DFT results

Formula	Space group	Functional	Density of states at the Fermi level [per eV per atom]
Sr3Pd2Si4	C2/m	r2SCAN	0.32
Ba3Ag4	C2/m	r2SCAN	0.65
Sr2Ir2InSi	P4mm	r2SCAN	0.46
LaYAl2	Fm-3m	r2SCAN	0.35